Computed values

CuAlTe2 (copper aluminum ditelluride) (P3m1) (under biaxial strain of +1% in the (0001) plane, other dimensions fixed) was studied in DFT (LDA), where its energy relative to the unstrained cell equals 2.123 meV/atom and its mean in-plane stress, positive in tension equals 1.348 GPa.
SiSn7 (P3m1) ((0001) biaxial strain, ε = -0.75%) was studied in SCAN, where its energy relative to the unstrained cell equals 1.267 meV/atom and its mean in-plane stress, positive in tension equals -0.813 GPa.
Within MACE-MPA-0 (machine-learned potential), Cr5Te8 (C2/m) (under biaxial strain of +2% in the (001) plane, other dimensions fixed) (remark: doubtful: it relaxed to a cell whose proportions differ from the given one's by over 8%) is found to have an energy relative to the unstrained cell of 5.882 meV/atom and a mean in-plane stress, positive in tension of 1.721 GPa.
Co4Hf5Ni (P4/mmm) (under biaxial strain of +3% in the (001) plane, other dimensions fixed) was studied in PET-OMat-S (machine-learned potential), where its energy relative to the unstrained cell equals 27.36 meV/atom and its mean in-plane stress, positive in tension equals 8.872 GPa.